Computed values

ordered Cs₀.₅Na₀.₅AgI₂ in I222 by r²SCAN+rVV10 => mean atoms-in-molecules (AIM) charge on Cs 0.81 e, mean atoms-in-molecules (AIM) charge on Na 0.86 e, mean atoms-in-molecules (AIM) charge on Ag 0.29 e, mean atoms-in-molecules (AIM) charge on I -0.56 e
Fe₃PdPt₁₂ in P4/mmm by r²SCAN => magnetisation μ0M 0.74 T, spin polarisation at the Fermi level -4 %
Ba₃Ga₄Pd₂ in P6̄m2 by r²SCAN => average Bader volume of Ba 29.1 Å³, average Bader volume of Pd 27.5 Å³, average Bader volume of Ga 27.3 Å³
barium peroxide in Pnma by r²SCAN => modulus of rigidity (G) 36.7 GPa, Young modulus 93.0 GPa, Poisson's ratio 0.27, calculated density 5.62 g/cm^3, bulk modulus 65.9 GPa, universal elastic anisotropy (AU) 0.32; vs experiment: BaO2 (I4/mmm): bulk modulus 105 GPa; BaO2 (tetragonal, I4/mmm): density 5.43 g/cm³